Crystal  Space group  System  Functional  Remark  Result
ordered K₀.₅Na₀.₅PbCl₃  #146  -  r²SCAN+rVV10  -  bulk elastic modulus 24 GPa
NaBaRhH₆  #216  -  r²SCAN  -  shear modulus 15.6 GPa; Young modulus 40.7 GPa; Poisson ratio 0.30; density 3.81 g cm⁻³; bulk modulus 34.7 GPa; universal anisotropy 0.29
Mn₂FeGa₃  #64  -  r²SCAN  -  elastic stiffness constant C44 97.5 GPa; elastic stiffness constant C55 80.5 GPa; elastic stiffness constant C66 83.0 GPa
Sr₂CuN  #63  -  r²SCAN  -  density 4.54 g cm⁻³
YRhInAl₄  #123  -  r²SCAN  -  Y 4d orbital occupancy per atom 2.6; occupied Y 4d band center relative to the Fermi level -2.56 eV; Rh 4d orbital occupancy per atom 8.5; occupied Rh 4d band center relative to the Fermi level -3.51 eV; In 5s orbital occupancy per atom 1.0; occupied In 5s band center relative to the Fermi level -6.22 eV
Sr₂ZnSbO₆  #148  -  r²SCAN  -  O 2p orbital occupancy per atom 5.2; occupied O 2p band center relative to the Fermi level -1.85 eV
Rb2BePo2  Ibam  -  r²SCAN + spin-orbit coupling  -  valence-band spin splitting Δ_v 0.00 meV; linear spin-splitting coefficient for holes 0.00 eV Å; energy separation of the spin-split conduction bands 0.00 meV; conduction-band spin-splitting constant α 0.00 eV Å
Ti3Fe2Co  P4/mmm  -  r²SCAN  -  shear modulus 85.2 GPa; Young modulus 211 GPa; Poisson ratio 0.24; density 6.61 g cm⁻³; bulk modulus 134 GPa; universal anisotropy 0.04
BaSrCuS₃  #63  -  r²SCAN+rVV10  -  ⟨q_Bader⟩(Ba) 1.48 e; ⟨q_Bader⟩(Sr) 1.51 e; ⟨q_Bader⟩(Cu) 0.53 e; ⟨q_Bader⟩(S) -1.17 e
SnSb₃Se₆  #11  121Sb nuclear gamma resonance (NGR) spectrum  r²SCAN+rVV10  -  ⟨δ⟩ relative to InSb -6.04 mm/s
SrAgAuZn  #160  -  r²SCAN  -  Bader volume averaged over Sr sites 20.7 Å^3; Bader volume averaged over Ag sites 26.2 Å^3; Bader volume averaged over Au sites 29.9 Å^3; Bader volume averaged over Zn sites 18.2 Å^3
Tl2ThU3O12  R-3m  -  r²SCAN  -  ab-plane effective electron mass 16 mₑ; effective electron mass in the c direction 31 mₑ
Y2ZrNi9  R-3m  -  r²SCAN  metallic, and in good metals electrons carry most of the heat  ratio of bulk to shear moduli (K/G) 2.39; longitudinal elastic wave velocity (v_l) 5.47 km/s; transverse sound velocity 2.84 km/s; mean acoustic wave velocity 3.18 km/s; Debye temperature 395 K; minimum lattice thermal conductivity 1.1 W/m·K
Y₄Pt  #87  -  r²SCAN  -  N(E_F) 0.56 per eV per atom
Y₂ZrCu₄Si₄  #71  -  r²SCAN  -  intensity reflection coefficient at 450 nm 51 %; intensity reflection coefficient at 550 nm 50 %; intensity reflection coefficient at 633 nm 47 %; intensity reflection coefficient at 650 nm 47 %
Sr₂Ag₃In₄Sn  #115  -  r²SCAN  -  optical dielectric constant (real part, 633 nm) -4.3; imaginary relative permittivity (2nk) at 633 nm 19
Rb₂(O₂)Br₂  #164  -  r²SCAN+rVV10  -  Rb 4p orbital occupancy per atom 6.0; normalized first moment of the occupied Rb 4p projected density of states about the VBM -8.88 eV; Br 4p orbital occupancy per atom 5.8; normalized first moment of the occupied Br 4p projected density of states about the VBM -0.34 eV; O 2p orbital occupancy per atom 3.8; normalized first moment of the occupied O 2p projected density of states about the VBM -5.60 eV
Mn₂NiCuSb₂  #160  -  r²SCAN  -  Mn 3d orbital occupancy per atom 5.5; occupied Mn 3d band center relative to the Fermi level -3.57 eV; Ni 3d orbital occupancy per atom 9.0; occupied Ni 3d band center relative to the Fermi level -2.37 eV; Cu 3d orbital occupancy per atom 9.7; occupied Cu 3d band center relative to the Fermi level -4.12 eV
Mg₂Pd₂Zn  #71  -  r²SCAN  -  V/N 17.1 A^3/atom
ScMgZnAl  #47  -  r²SCAN  -  interband ε_2 at 3 eV 15; interband ε_2 at 5 eV 8.0
C₁₄H₉N₃O₃  #4  -  r²SCAN+rVV10  -  computed direct band gap 2.28 eV
HfZrFe  #12  -  r²SCAN  -  ω_p 2.14 eV; Fermi-surface rms average of v_F 2.10 ×10⁵ m/s; bulk resistivity × electron mean free path 24.4 ×10⁻¹⁶ Ω m²; lowest free-carrier plasma energy 1.62 eV; maximum plasma frequency 2.63 eV; ρ × λ (best axis) 16.9 ×10⁻¹⁶ Ω m²
ordered TiI₁.₅Br₁.₅  #6  -  r²SCAN+U+rVV10  -  effective electron mass in the b direction 3.1 mₑ; effective electron mass in the a direction 19 mₑ; conduction-band effective mass normal to the (001) plane 39 mₑ
Sr₂Au₄ZnGe₃  #115  -  r²SCAN  -  interband ε_2 at 3 eV 8.8; interband ε_2 at 5 eV 6.5